Compound, System, Theory, Remark, ¹⁷O QCC (C_Q) [MHz]
low-density non-crystalline InGaZnO4 (mass density 5.24 g/cm³), "O atom (bonded to 1 In, 1 Ga and 1 Zn; 3.03 Å from the defect) at interstitial H (charge -1; as H on metal; nearest metals Zn at 1.8 Å, In at 1.9 Å, In at 2.8 Å, Ga at 2.8 Å and In at 3.1 Å)", LAK on r2SCAN geometries, such values missed their lab check; a learned potential made the glass; usually not the lowest form at this charge, 4.03